Task: estimate the hybrid DFT (HSE06) result for HgAg2GeS4 (No. 7).
Answer: net moment 0.00 μB per atom

Q: What does B3LYP give for Al16Cu15AgSe24S8 (No. 1)?
A: The net moment is 0.00 μB per atom.